We ran SevenNet-l3i5 (machine-learned potential) on TaRhGa (Pnma) and found that its compression modulus is 200 GPa.
When Co4Ni5 (I4/mmm) is calculated with SevenNet-0 (machine-learned potential), the compression modulus is 198 GPa.
We ran r²SCAN on MnPd3Ni4 (I4/mmm) and found that its compression modulus is 183 GPa.
When Fe5Mn6Ge (Immm) is calculated with PET-OMat-S (machine-learned potential), the compression modulus is 114 GPa.